Simulation summary

compound; case; theory; remark; result
reaction SiH3CH3* → CH3* + SiH3* on Si-terminated PtSi(011) (axes b < a < c) precovered with 17.7 Pt per nm²; A = 1.58 nm²; r²SCAN+rVV10//rev-vdW-DF2; "the same calculation in rev-vdW-DF2 missed its lab check on clean surfaces' barriers; only an estimate, as no saddle converged"; transition-state energy referenced to the vapour-phase reactant 0.01 eV
the reaction CH3CH2I* → C2H5* + I* on Ru(0001) precovered with 9.8 CO per nm²; 1.02 nm² cell; RPBE//rev-vdW-DF2; any barrier to entering the layer is left out; transition-state energy referenced to the vapour-phase reactant 1.31 eV
reaction Ir(EtCp)(cod)* → Ir(cod)* + (EtCp)* on Ir(111) precovered with 3.7 CO per nm²; 1.61 nm² cell, cod: 1,5-cyclooctadiene; optB88-vdW//rev-vdW-DF2; "the same calculation in rev-vdW-DF2 missed its lab check on clean surfaces' barriers; the barrier may be too high, as the path starts above the reactants' lowest state; any barrier to entering the layer is left out; DFT didn't follow the whole path"; transition-state energy referenced to the vapour-phase reactant -0.49 eV
the reaction Rh(cod)(Cp)* → Rh(cyclo[CCHCHCHCH])(cod)* + H* on Rh(211) precovered with 1.1 (Cp) per nm²; 1.78 nm² cell, cod: 1,5-cyclooctadiene; r²SCAN+rVV10//rev-vdW-DF2; "the same calculation in rev-vdW-DF2 missed its lab check on clean surfaces' barriers; the slab's lower magnetic state isn't used"; "transition-state energy referenced to the vapour-phase reactant -2.90 eV; change in transition-state energy from the clean surface, with both energies relative to the gas 0.48 eV"
surface reaction SiH₃Cl_ad → SiH₂Cl_ad + H_ad on Si-terminated TaSi₂(101̄2) in the presence of 6.5 coadsorbed I per nm²; A = 1.53 nm²; rev-vdW-DF2; "this method missed its lab check on clean surfaces' barriers; the barrier may be far too high, as the path may not begin at the reactant's lowest pose; the surface itself rearranges; the layer rearranges into a higher form than its reference, and a lower one may exist; the search may have missed a lower arrangement of the layer; getting through the layer probably has a higher barrier"; transition-state energy referenced to the vapour-phase reactant 0.71 eV
the reaction WF6* → WF5* + F* on Si-terminated tetragonal WSi2(112) precovered with 7.2 H per nm²; 1.24 nm² cell; r²SCAN+rVV10//rev-vdW-DF2; "the same calculation in rev-vdW-DF2 missed its lab check on clean surfaces' barriers; the layer rearranges into a higher form than its reference, and a lower one may exist; any barrier to entering the layer is left out; only an estimate, as no saddle converged"; transition-state energy referenced to the vapour-phase reactant -0.50 eV
surface reaction MoF₆_ad → MoF₅_ad + F_ad on Si-terminated Mo₃Si(110) in the presence of 7.4 coadsorbed Cl per nm²; A = 1.35 nm²; r²SCAN+rVV10//rev-vdW-DF2; "the same calculation in rev-vdW-DF2 missed its lab check on clean surfaces' barriers; the layer rearranges into a higher form than its reference, and a lower one may exist; any barrier to entering the layer is left out"; transition-state energy referenced to the vapour-phase reactant -1.23 eV
the reaction Mo((CH3)3CN)2(N(CH3)2)2* → Mo((CH3)3CN)2(N(CH3)2)* + N(CH3)2* on Mo(321) precovered with 16.2 B per nm²; 1.67 nm² cell; r²SCAN+rVV10//rev-vdW-DF2; the same calculation in rev-vdW-DF2 missed its lab check on clean surfaces' barriers; "transition-state energy referenced to the vapour-phase reactant -4.17 eV; change in transition-state energy from the clean surface, with both energies relative to the gas 1.01 eV"
step Al(CH₃CH(CH₂)CH₃)3* ⟶ Al(CH₃CH(CH₂)CH₃)2* + CH₃CH(CH₂)CH₃* over Al-terminated RuAl(100) bearing 13.6 × 10¹⁴ O atoms cm⁻²; A = 1.61 nm²; rev-vdW-DF2; "this method missed its lab check on clean surfaces' barriers; the layer has a lower arrangement that the search missed; the saddle has no imaginary mode on a rigid slab; the surface itself rearranges; the layer rearranges into a lower form than its reference; the search may have missed a lower arrangement of the layer; may include a further rebuilding of the surface"; transition-state energy referenced to the vapour-phase reactant -2.43 eV
reaction HF* → F* + H* on Si-terminated MnP-type RhSi(011) (axes b < a < c) precovered with 10.1 F per nm²; A = 1.58 nm²; RPBE//rev-vdW-DF2; "the layer has a lower arrangement that the search missed; the surface itself rearranges; counts from the reactant's rearranged layer; the top may be too high, as its layer is in a higher form than the reactant's; may include a further rebuilding of the surface; any barrier to entering the layer is left out"; transition-state energy referenced to the vapour-phase reactant 0.52 eV
reaction HCl* → Cl* + H* on Ni-terminated δ-Ni2Si(100) (axes b < a < c) precovered with 2.9 PF3 per nm²; A = 1.05 nm²; RPBE//rev-vdW-DF2; any barrier to entering the layer is left out; transition-state energy referenced to the vapour-phase reactant 0.18 eV
Cl loss from adsorbed NiCl₂ to give NiCl* and Cl* on the Al/Ni termination of NiAl(110) after preadsorption of 5.3 C₂H₅/nm²; A = 0.94 nm²; rev-vdW-DF2; "this method missed its lab check on clean surfaces' barriers; the layer has a lower arrangement that the search missed; the saddle has no imaginary mode on a rigid slab; counts from the reactant's rearranged layer; the top may be too high, as its layer is in a higher form than the reactant's"; "transition-state energy referenced to the vapour-phase reactant -2.41 eV; change in transition-state energy from the clean surface, with both energies relative to the gas 0.46 eV"